Computed values

orthorhombic ordered In0.75Ga0.25Te0.5Se0.5 [F222], +0.75% biaxial strain parallel to (010); PBE; energy relative to the unstrained structure 0.473 meV atom⁻¹; ⟨σ_∥⟩ (tension positive) 0.358 GPa
monoclinic HfWO4 [Pc], +1% biaxial strain parallel to (001); MACE-MPA-0 (machine-learned potential); energy relative to the unstrained structure 1.994 meV atom⁻¹; ⟨σ_∥⟩ (tension positive) 2.777 GPa
orthorhombic ordered Mg0.5Zn0.5O [Pmc21], uniaxially strained by -0.8% along [100]; r²SCAN; energy relative to the unstrained structure 0.370 meV atom⁻¹; stress along the uniaxial loading direction (positive for tension) -1.034 GPa
NaLiSb2Se4 [Pmm2], -1% uniaxial strain along [001]; PBE; energy relative to the unstrained structure 0.211 meV atom⁻¹; stress along the uniaxial loading direction (positive for tension) -0.275 GPa
monoclinic Cd4SbB3O10 [Cm], -3% biaxial strain parallel to (010); MACE-MPA-0 (machine-learned potential); energy relative to the unstrained structure 12.20 meV atom⁻¹; ⟨σ_∥⟩ (tension positive) -5.281 GPa
monoclinic ordered PbSi0.5Ge1.5 [Cm], uniaxially strained by +1.2% along [001]; PET-OMat-S (machine-learned potential); energy relative to the unstrained structure 0.597 meV atom⁻¹; stress along the uniaxial loading direction (positive for tension) 0.549 GPa
monoclinic ordered Ga0.6Al0.4As0.2Sb0.8 [Cm], -3% biaxial (001) strain at constant perpendicular cell length; PBEsol; energy relative to the unstrained structure 22.17 meV atom⁻¹; ⟨σ_∥⟩ (tension positive) -4.487 GPa
monoclinic BiS2 (bismuth disulfide) [C2/m], +2% biaxial strain parallel to (001); PBE+D3(BJ); energy relative to the unstrained structure 6.612 meV atom⁻¹; ⟨σ_∥⟩ (tension positive) 2.294 GPa
monoclinic ordered Mg0.25Zn0.75Sn0.5Si0.5N2 [C2], uniaxially strained by +1.2% along [100]; PET-OMAD-S+D3(BJ) (machine-learned potential); energy relative to the unstrained structure 0.968 meV atom⁻¹; stress along the uniaxial loading direction (positive for tension) 2.218 GPa
rhombohedral ordered Ge0.25Si0.75 [R3m], +1.2% biaxial strain parallel to (0001); Tersoff (force field); energy relative to the unstrained structure 3.782 meV atom⁻¹; ⟨σ_∥⟩ (tension positive) 2.408 GPa
orthorhombic Sr2ZnBi2 [Ibam], uniaxially strained by +2.4% along [001]; PBE; energy relative to the unstrained structure 2.551 meV atom⁻¹; stress along the uniaxial loading direction (positive for tension) 0.994 GPa
rhombohedral CoNiSi4 [R-3m], uniaxially strained by +3% along [0001]; GFN1-xTB (tight binding); energy relative to the unstrained structure 4.064 meV atom⁻¹; stress along the uniaxial loading direction (positive for tension) 2.818 GPa
Al2CTe [R3m], -1% uniaxial strain along [1-100]; PBEsol; energy relative to the unstrained structure 0.562 meV atom⁻¹; stress along the uniaxial loading direction (positive for tension) -1.131 GPa
monoclinic GaAlO3 [Cm], -1.6% biaxial strain parallel to (001); PET-MAD-S 1.6 (machine-learned potential); energy relative to the unstrained structure 6.127 meV atom⁻¹; ⟨σ_∥⟩ (tension positive) -6.233 GPa
tetragonal ordered Ba0.5Ca0.5TiO3 [P4mm], uniaxially strained by -1% along [110]; MACE-MPA-0 (machine-learned potential); energy relative to the unstrained structure 0.718 meV atom⁻¹; stress along the uniaxial loading direction (positive for tension) -1.751 GPa
tetragonal ordered Hf0.25Zr0.75O2 [P-4m2], uniaxially strained by -1.6% along [001]; PBEsol; energy relative to the unstrained structure 3.063 meV atom⁻¹; stress along the uniaxial loading direction (positive for tension) -5.306 GPa
Ag5CuSn2 [Pm], +0.8% biaxial strain in the (001) plane; PET-MAD-S 1.6 (machine-learned potential); energy relative to the unstrained structure 0.578 meV atom⁻¹; ⟨σ_∥⟩ (tension positive) 0.649 GPa
GaTe (gallium(II) telluride), two-dimensional structure, uniaxial strain of +2% in the sheet plane, transverse to the shortest primitive vector; MACE-MPA-0+D3(BJ) (machine-learned potential); energy relative to the unstrained structure 1.589 meV atom⁻¹; σ_2D (uniaxial, tensile positive) 0.631 N/m
orthorhombic Co3Pd [Imm2], -1.2% biaxial strain parallel to (010); MEAM (force field); energy relative to the unstrained structure 5.379 meV atom⁻¹; ⟨σ_∥⟩ (tension positive) -6.031 GPa
tetragonal In5N2Sb3 [I-4m2], +1.6% biaxial strain parallel to (001); PET-OMat-S (machine-learned potential); energy relative to the unstrained structure 2.725 meV atom⁻¹; ⟨σ_∥⟩ (tension positive) 0.975 GPa
orthorhombic Hf2ZrNbO8 [Pmm2], uniaxially strained by -0.75% along [100]; SevenNet-l3i5 (machine-learned potential); energy relative to the unstrained structure 0.388 meV atom⁻¹; stress along the uniaxial loading direction (positive for tension) -1.456 GPa
cubic lithium bismuthide, +2.4% biaxial strain parallel to (001); CHGNet 0.3.0 (machine-learned potential); energy relative to the unstrained structure -1.380 meV atom⁻¹; ⟨σ_∥⟩ (tension positive) -0.616 GPa
tetragonal ordered Sc0.25In0.25Al0.5N [I-4], -3% biaxial (001) strain at constant perpendicular cell length; LDA; energy relative to the unstrained structure 28.20 meV atom⁻¹; ⟨σ_∥⟩ (tension positive) -13.18 GPa
trigonal In2Ga3AlN6 [P3m1], +0.8% biaxial strain parallel to (11-20); GFN1-xTB (tight binding); energy relative to the unstrained structure 0.983 meV atom⁻¹; ⟨σ_∥⟩ (tension positive) 1.359 GPa
tetragonal ordered Hf0.8Zr0.2C [I4/mmm], -1.5% biaxial strain parallel to (001); PET-OMat-S (machine-learned potential); energy relative to the unstrained structure 9.969 meV atom⁻¹; ⟨σ_∥⟩ (tension positive) -8.751 GPa
monoclinic ordered Ga0.5Al0.5N [Cm], +2% biaxial (010) strain at constant perpendicular cell length; CHGNet 0.3.0 (machine-learned potential); energy relative to the unstrained structure 10.96 meV atom⁻¹; ⟨σ_∥⟩ (tension positive) 7.509 GPa
Pb2HfNbO6 [P4/mmm], -1.5% biaxial strain in the (001) plane; optB88-vdW (remark: doubtful); energy relative to the unstrained structure 6.992 meV atom⁻¹
Ge2SnSe2Te [Imm2], +1.5% shear strain between [001] and [100]; rev-vdW-DF2; energy relative to the unstrained structure 0.576 meV atom⁻¹; shear stress 0.485 GPa
cubic PtSnS [P213], applied [110]–[001] shear of +1.12%; PBEsol; energy relative to the unstrained structure 0.430 meV atom⁻¹; shear stress 0.641 GPa
rhombohedral SnPbSe2 [R-3m], -3.6% biaxial strain parallel to (10-10); PBE; energy relative to the unstrained structure 20.17 meV atom⁻¹; ⟨σ_∥⟩ (tension positive) -3.151 GPa
tetragonal GeSc2Se2Te2 [I-4m2], +1% biaxial strain parallel to (001); PBEsol; energy relative to the unstrained structure 2.045 meV atom⁻¹; ⟨σ_∥⟩ (tension positive) 1.472 GPa
monoclinic Ru3Co2Al5 [P2/m], uniaxially strained by +1.5% along [100], zero transverse strain; SevenNet-0 (machine-learned potential); energy relative to the unstrained structure 2.332 meV atom⁻¹; stress along the uniaxial loading direction (positive for tension) 3.768 GPa